First-principles data

Q: What does DFT (r2SCAN) give for Ba3(BO3)2 (R-3c) (remark: without LO-TO splitting)?
A: The top zone-centre optical mode is 1208 1/cm.

Task: estimate the DFT (r2SCAN) result for scheelite-type calcium selenate (remark: without LO-TO splitting).
Answer: top zone-centre optical mode 865 1/cm

Q: What does r²SCAN+rVV10 give for MgCN$_2$ (magnesium cyanamide) (R-3m) (remark: without LO-TO splitting)?
A: The top zone-centre optical mode is 2143 1/cm.